First-principles data

With PBEsol on HSE06 geometries, we obtain for In on Sn's site in rutile SnO2 in P42/mnm (charge 0, spin 1/2, about Cs symmetry, nucleus: Sn with 6 O at 2.04 to 2.08 Å, 4.89 Å from the atom with the most spin, mean of 2 alike) (remark: the isotropic part lacks core polarization) an isotropic ¹¹⁹Sn hyperfine coupling constant A_iso of 23.6 MHz and an A_dip(¹¹⁹Sn) (A∥ = A_iso + 2A_dip) of -0.14 MHz.